Calculated properties

SCAN0 predicts that Sr<sub>2</sub>AlSbO<sub>6</sub> (I4/m, No. 87) has a theoretical direct band gap of 5.599 eV.